the reaction Ir(acac)3(g) + 57/4 O2(g) → Ir(s) + 9 CO2(g) + 6 CO(g) + 21/2 H2O(g) (acac: acetylacetonate) was studied in ωB97M(2) with measured sublimation enthalpies (remark: the same calculation in ωB97M-V missed its lab check), where its ΔH<sub>rxn</sub>(298 K) equals -56.98 eV. Tricarbonyl(trimethylenemethane)ruthenium adsorbed on a full inhibitor layer of aniline (bound by aniline → C6H6N* + H*; 2.7 per nm²), less one molecule per cell, on clean (010) surface of orthorhombic NiSi (Pnma, b < a and b < c) (lateral cell area: 1.13 nm²) was studied in r²SCAN+rVV10 (remark: the slab has a lower form), where its d(H_ads–Ni_surf), shortest equals 2.71 Å, its vertical distance of the precursor's Ru above the undisturbed layer's highest heavy atom equals 0.3 Å and its adsorbate net charge from Bader analysis equals -0.07 e. Within ωB97M-V//r²SCAN+rVV10, SiHMe3 adsorbed on fluorinated β-Ga2O3(010), with 2.9 terminal F and 8.7 bridging F per nm² (coverage 0.73 per nm², reacted: split into SiC3H9 (on F) and H (on Ga), 1 Si-H bond opened) (remark: not checked against measurements; the surface is metastable, as it has a lower form; other products may be lower) is found to have a reaction energy for chemisorption from the gas, with reaction at the surface (negative = exothermic) of -2.04 eV. Sn on Si's site next to interstitial H in diamond cubic Si (space group Fd-3m) (charge 0, spin 1/2, about C3v symmetry, nucleus: Si with 4 Si at 2.34 to 2.37 Å and 1 H at 2.49 Å, 5.85 Å from the atom with the most spin, mean of 3 alike) was studied in PBEsol on HSE06 geometries (remark: this charge is never the stable one; sensitive to the k-mesh), where its Voronoi atomic spin population ρ equals 0.021 electrons. rutile TiO2 with 2 Al for Ti and 1 O vacancy in 16 formula units (lowest arrangement found, (101) film at 0% biaxial strain, space group Fmm2) was studied in r²SCAN+rVV10 (remark: not checked against measurements; functionals give different space groups; for one orientation of the dopants), where its strain energy with respect to the stress-free structure equals 0.0 meV per formula unit and its ½(σ<sub>11</sub> + σ<sub>22</sub>) in the film plane (positive when tensile) equals 0.0 GPa. Within scalar-relativistic LDA, a neutral Ti atom interacting with a neutral Hg atom in vacuum (lowest-energy state found, with respect to the isolated atoms) (remark: not checked against measurements) is found to have a V(r = 2.2 Å) of 0.122 eV, a V(r = 2.4 Å) of -0.572 eV and a V(r = 2.6 Å) of -0.783 eV. an unsupported (011) nanosheet comprising 6 cationic layers of orthorhombic Pca21-HfO<sub>2</sub> (P<sub>s</sub> along c, 1 × (F⁻ adsorbed on the + face, F replacing O on the − face) per cell of area 37 Å²) was studied in HSE06 on r²SCAN+rVV10 geometries (remark: this method missed its lab check; the k-mesh can miss a band edge), where its IP (bulk VBM, P⁺ surface) equals 9.52 eV and its IE from the bulk valence band edge (P⁻ face) equals 7.42 eV. dissociation of adsorbed CH<sub>3</sub>N(CH<sub>3</sub>)CH<sub>2</sub>C(CH<sub>2</sub>)O into adsorbed CH<sub>3</sub>N(CH<sub>3</sub>)CHC(CH<sub>2</sub>)O and an adsorbed H atom on Ni-terminated δ-Ni<sub>2</sub>Si(100) (axes b < a < c) was studied in optB88-vdW//rev-vdW-DF2 (remark: not checked against measurements), where its energy change of the surface reaction, each species adsorbed on its own equals 0.50 eV. Within scalar-relativistic r²SCAN, a neutral Cl atom interacting with a neutral Sr atom in vacuum (most stable electronic state found) is found to have an ε<sub>HOMO</sub>(R = 0.2 Å) of -2.83 eV, an ε<sub>HOMO</sub>(R = 0.25 Å) of -2.88 eV, an ε<sub>HOMO</sub>(R = 0.3 Å) of -2.72 eV, an ε<sub>HOMO</sub>(R = 0.35 Å) of -2.60 eV, an ε<sub>HOMO</sub>(R = 0.4 Å) of -2.56 eV and an ε<sub>HOMO</sub>(R = 0.45 Å) of -4.68 eV. Within RPBE//r²SCAN+rVV10, the etch step (*O)3Si(OCH3) + HF(g) + H2O(g) → (*O)2SiF(OCH3) + *OH + H2O(g) (HF breaking the Si-O back bond, with H2O as the proton's relay) on hydroxylated (101) face of α-cristobalite (SiO<sub>2</sub>) bearing 4.9 Q³ silanols per nm² (periodic slab with a lateral area of 1.63 nm²) (remark: not checked against measurements) is found to have a total adsorption energy of the two co-adsorbed reactants (negative for exothermic adsorption) of -0.87 eV, a ΔE (separated reactants → separated products) of 0.86 eV and a ΔE<sub>r</sub> for the most favorable site identified (isolated reactants → isolated products) of -0.08 eV. Within HSE06 (relaxed in HSE06), oxygen vacancy in amorphous In–Ga–Zn–O (In:Ga:Zn = 2:1:2) (remark: a learned potential made the glass; not checked against measurements; the RPA puts such levels lower in energy) is found to have a standard deviation over samples of the +2/0 transition level, between each charge's most stable site of 0.13 eV. Within r²SCAN-D4//ωB97X-D3(BJ), the gas-phase ion-pair formation e⁻ + Mo(PhEt)(CO) → Mo(CO)⁻ + PhEt⁺ + e⁻ (PhEt: ethylbenzene) (remark: not checked against measurements; the double hybrid and the other functionals disagree; a ground state's spin is unsure) is found to have a thermochemical threshold at 0 K of 10.24 eV. the reaction [Y(HO<sub>2</sub>)(H<sub>2</sub>O)<sub>6</sub>]²⁺ + HO<sub>2</sub>⁻ ⇌ [Y(HO<sub>2</sub>)<sub>2</sub>(H<sub>2</sub>O)<sub>5</sub>]⁺ + H<sub>2</sub>O in aqueous solution (ligand, in any protonation state: peroxide) was studied in PBE0-D3(BJ)/SMD//B3LYP-D4 with 12 explicit outer waters (remark: the same calculation in ωB97M-V/SMD missed its lab check; the method's mean absolute error on like measurements is 2.2 log units), where its log stability constant (log₁₀ K) at 25 °C equals 4.1. The vacancy–vacancy complex (V<sub>Ga</sub>–V<sub>O</sub>) in indium gallium zinc oxide (InGaZnO<sub>4</sub>) (space group #10) (cation-ordered model, O sublattice site surrounded by 2 Ga + 2 Zn at 1.99 Å on average, spin moment 1 μB at charge +2 and 2 μB at charge +1, higher-energy local minimum at charge +2) was studied in HSE (remark: may be a broken-symmetry spin state; one charge is never the lowest (negative U); from an extrapolated curve; such barriers missed their lab check, and real ones can be far lower), where its Marcus barrier height for electron trapping at the defect with charge +2 equals 0.78 eV and its Marcus barrier for hole capture in charge state +1 equals 0.11 eV. SrIn4 (space group C2/m) (r2SCAN structure, axes b < c < a) was studied in PBEsol + Boltzmann transport with a constant mean free path (remark: not checked against measurements), where its orbital magnetoresistance with the field perpendicular to the current (three-axis average, field × mean free path = 100 T nm) equals 4.7 %, its orbital magnetoresistance with the field perpendicular to the current (three-axis average, field × mean free path = 1000 T nm) equals 96 %, its orbital Δρ/ρ (B ∥ I, three-axis average, Bℓ = 100 T nm) equals 2.4 % and its orbital Δρ/ρ (B ∥ I, three-axis average, Bℓ = 1000 T nm) equals 40 %. Within HISS, an O vacancy near the interface of orthorhombic HfO<sub>2</sub>(100) on amorphous SiO<sub>2</sub> (0.7 Å into the orthorhombic HfO2 from interface 1, total charge 0, reaction: among the atoms of the O vacancy + H2, a step that breaks O-Si and forms Hf-O and Hf-H) (remark: one path at one site in one model; the start was held apart, and is no minimum; not checked against measurements) is found to have an energy of reaction (final minus initial state) of -1.26 eV.